a Ga dangling bond (backed by three N) with added NH2 near the interface of HfO2 on GaN(0001) (0.7 Å into the GaN from interface 1, the Ga face, (0001), of GaN against HfO2) was studied in HISS (remark: one site in one model; the site was built around H, so may be tight; a lower structure may be missing; its depth differs with its charge; not checked against measurements), where its Eb (positive if bound) relative to an isolated NH₂ radical at fixed charge +1 equals 1.51 eV. a C dangling bond (backed by three Si, a C adatom over a second-layer C) with added NH2 near the interface of SiO2 on the polar faces of 4H-SiC (0.4 Å into a-SiO₂ from interface 1 (a-SiO₂ on Si-face (0001) 4H-SiC)) was studied in HSE06 (remark: one site in one model; the site was built around H, so may be tight; a lower structure may be missing; the passivant also bonds to other atoms; the defect moves or rebonds away from this site; not checked against measurements), where its Eb (positive if bound) relative to an isolated NH₂ radical at fixed charge +1 equals 2.97 eV, its binding energy (positive if bound) relative to a free NH2 radical (Fermi level at the VBM of 4H-SiC) equals 4.06 eV and its binding energy (positive if bound) relative to a free NH2 radical (Fermi level at mid-gap of 4H-SiC) equals 2.97 eV.